{"formula": "GaMe3 adsorbed on bare Si(100), with buckled dimers (p(2×2))", "case": "molecular adsorption, coverage 0.85 nm⁻²", "xc": "RPA@PBEsol//r²SCAN+rVV10", "remark": "not checked against measurements; at best metastable, as a reacted form is lower in r2SCAN+rVV10", "E_ads (negative for stable adsorption) [eV]": -0.38}